[PBE+D3(BJ)] rhombohedral MoS2, at 1.5 GPa: lattice constant a = 3.140 Å, lattice constant c = 17.61 Å, density = 5.303 g/cm³, mean distance to the nearest neighbour = 2.393 Å, shortest distance from S to its first shell of neighbours = 2.393 Å, longest distance from S to its first shell of neighbours = 2.394 Å; vs lab value: MoS2 (3R, R3m) at ambient pressure: density 5.0098 g/cm³ (single crystal); MoS2 (molybdenite-3R, R3m) at ambient pressure: a = 3.16, c = 18.45 Å
[PBE] SnPt2SSe5, sheet, -0.5% uniaxial strain in its plane, at right angles to a shortest lattice vector: lattice constant a = 3.759 Å, lattice constant b = 19.32 Å, mean distance to the nearest neighbour = 2.511 Å, height between the outermost atoms = 3.043 Å, shortest distance from S to its first shell of neighbours = 2.405 Å, longest distance from S to its first shell of neighbours = 2.445 Å